In2SnO2 in P-3; r2SCAN+rVV10; energy relative to competing phases: 87 meV/atom; crystal binding energy relative to isolated atoms: 4.08 eV/atom
Ga3WN5 in P2_1; r2SCAN; energy relative to competing phases: 129 meV/atom; crystal binding energy relative to isolated atoms: 4.96 eV/atom